Calculated properties

r²SCAN with HSE06 band edges predicts that a LaIr5/N-terminated diamond(001) Schottky contact (remark: this method failed its lab check) has a φBn of 3.33 eV and a φBp of 1.96 eV.